Simulation summary

At the optB88-vdW//rev-vdW-DF2 level, the elementary step Al(CH3)2Cl* → Al(CH3)Cl* + CH3* on the Al/Ir termination of IrAl(110) in the presence of 15.6 preadsorbed Ir atoms/nm² (1.02 nm² of surface per periodic cell) (remark: the same calculation in rev-vdW-DF2 missed its lab check on clean surfaces' barriers; a bond is so stretched that an adsorbate may be little more than its pieces; an adsorbed state may be short-lived; it may split as it lands; further bonds break past the saddle) shows a forward activation barrier from the adsorbed reactant of 0.09 eV. At the optB88-vdW//rev-vdW-DF2 level, the reaction SiHBr3* → SiHBr2* + Br* on Si-terminated Mo5Si3(110) (remark: not checked against measurements) shows a reaction energy relative to isolated adsorbed species, without coadsorbate interactions of -2.13 eV. At the r²SCAN level, Mg migration by the vacancy mechanism in ZrSi2 in Cmcm (on Si's site, paired with a vacancy of Si, axes c < a < b) shows a QTAIM (Bader) net atomic charge of Mg at the saddle point of 1.50 e, a Mg magnetic moment at the saddle point of 0 μ_B, a defect relaxation volume in the saddle-point configuration of 4.1 Å3, a shortest Mg-Si interatomic distance at the saddle point of 2.66 Å and a shortest Mg-Zr interatomic distance at the saddle point of 2.87 Å. According to HSE06 on r²SCAN geometries, an In atom (neighbours O at 2.11, 2.12, 2.13, 2.17 and 2.23 Å; nearest metal In at 3.15 Å; 3.25 Å from the defect) at interstitial H (charge +1; as a hydroxyl; nearest metals Zn at 2.3 Å, Zn at 2.4 Å, In at 2.7 Å, Zn at 2.9 Å and Zn at 3.2 Å) in a-InZnO (In:Zn = 1:3) (remark: such values missed their lab check, which had only other elements; a learned potential made the glass; includes a lasting rearrangement of the glass) has an indium-115 quadrupolar coupling C_Q of 213 MHz and an asymmetry parameter of the nuclear quadrupole interaction of 0.42. According to HSE, interstitial W in monoclinic HfO2 in P21/c (net spin 0 μB at charge 0 and 1 μB at charge -1) (remark: the spin is unsure; a lower electronic state was found; the host also self-traps holes; such values missed their lab check) has a full width at half maximum of the emission band at 0 K for hole capture at charge -1 of 0.39 eV. At the LDA level, La,H-codoped t-ZrO2 (P42/nmc) with 6.25% La on the cation sublattice and 3.12% H on the anion sublattice (cell and ions relaxed to zero stress, single Zr30La2O62H2 SQS cell) (remark: the same calculation in r2SCAN+rVV10 missed its lab check) shows a relative energy (polar Pca2_1 phase = 0) of 6.4 meV per formula unit. According to r²SCAN+rVV10, free-standing GeO2 in the rutile structure (P42/mnm, (110) slab, thickness = 6 cation layers) (2×1 cell, bare, 2 Al on Ge sites and 1 O vacancy per 36 Å² cell, dopants in the middle layers) (remark: not checked against measurements; the k-mesh can miss a band edge) has an E_vac − E_VBM at the surface with the higher E_vac of 8.19 eV, an ionisation potential referenced to the lower of the two faces' vacuum levels of 8.14 eV, an EEA on the high-vacuum-level side of the film of 6.07 eV, an electron affinity of the surface with the lower vacuum level of 6.02 eV and a theoretical VBM–CBM gap (counting any surface states) of 2.1 eV. According to GGA-PBEsol, GaN:Ca,Hf (16.7 and 16.7 cat%, respectively), layered hexagonal structure with the layers fixed flat (film constrained in plane to the (0001) net of the wurtzite phase, equibiaxial strain 0%, alloy modeled by one Ga32Ca8Hf8N48 SQS) (remark: not checked against measurements) has an a-axis length of 3.349 Å and a lattice parameter c of 4.997 Å. According to RPBE//rev-vdW-DF2, the reaction MoOCl4* → MoCl4* + O* on Mo(110) precovered with 10.7 CO per nm² (1.12 nm² cell) (remark: the layer rearranges into a higher form than its reference, and a lower one may exist; only an estimate, as no saddle converged; it binds differently on the clean surface) has a ΔΔE_TS (covered − clean, each vs. gas phase) of 6.41 eV. At the PBEsol ΔSCF on r²SCAN+rVV10 geometries level, an F atom (bonded to S; one of 5 alike) of intact adsorbed SF6 on clean m-ZrO2(-111) (surface coverage 0.75 nm⁻²) (remark: its lab check passed, but had no case like this; less sure, as electrons probably drifted into a level that the hole pulls down) shows a binding energy Eb of the fluorine 1s level with respect to the vacuum level of the surface without adsorbates (calibrated to one measured line) of 694.25 eV. At the rev-vdW-DF2 level, NiCl on Al-terminated NiAl(100) (remark: this method missed its lab check) shows a formation energy with Ni(s), HCl(g) and H2(g) as reference states of -2.22 eV. According to BEEF-vdW on rev-vdW-DF2 geometries, an ordered monolayer of the amine C10H6F17N (R-NH2 → RNH2*, R = 1H,1H,2H,2H-perfluorodecyl) on bare (100) surface of TiN (remark: this kind of calculation missed its lab check) has a grafting density giving the lowest per-molecule energy (of 2.8, 3.2 and 3.74) of 3.20 molecules/nm². At the rev-vdW-DF2 level, the band of the Si-O stretch of O bonded to Hf and Si (mixed with the Hf-O stretch of O bonded to Hf and Si; one mode per cell) at the reacting site before the step O-Hf(C5H5)2Cl* + H2O → O-Hf(C5H5)2(OH)* + HCl (earlier: HfCp2Cl2 binds at O-H and loses Cl as HCl) on (101)-oriented alpha-cristobalite SiO2 with 4.9 Q3 Si-OH surface sites per nm² (cell covering 1.6 square nanometres) (remark: such values missed their lab check in r2SCAN+rVV10) shows a vibrational frequency in the harmonic approximation of 1012 cm-1. According to HSE06 ΔSCF on r²SCAN geometries, an In atom (neighbours O at 2.08, 2.10, 2.20 and 2.25 Å; H at 1.79 Å; nearest metal In at 3.17 Å; 1.79 Å from the defect) at interstitial H (charge -1; as H on metal; nearest metals In at 1.8 Å, In at 2.3 Å, Ga at 2.5 Å, In at 3.2 Å and Ga at 3.5 Å) in a-InGaO (In:Ga = 2:1) (remark: not checked against measurements; a learned potential made the glass; usually not the lowest form at this charge; without the cell's charged background, about 0.2 eV higher per unit of positive charge) has a ΔEB(In 3d) with respect to the pristine-film In average of -0.62 eV. According to r²SCAN, an In atom (bonded to 5 O and 1 H; to 6 O without the defect; 2.19 Å from the defect) at an O vacancy holding one H (charge -1; as H on metal; the missing O was bonded to 2 In, 1 Ga and 1 Zn; nearest metals In at 2.0 Å, In at 2.2 Å, Zn at 2.5 Å, Ga at 3.0 Å and Zn at 3.1 Å) in a-In–Ga–Zn–O with cation ratio In:Ga:Zn = 2:1:3 (remark: such values missed their lab check, which had only other elements; a learned potential made the glass; metals trap two of the electrons, and in HSE06 such forms are almost never as stable as charge +1) has an indium-115 quadrupolar coupling C_Q of 210 MHz and an asymmetry parameter of the nuclear quadrupole interaction of 0.37. According to binary-encounter-Bethe (BEB) theory on G0W0 levels//ωB97X-D3(BJ), gaseous Ge(hmds)(OH) (name: (bis(trimethylsilyl)amido)(hydroxo)germanium) (remark: not checked against measurements) has an electron impact energy at maximum σ_ion of 69 eV.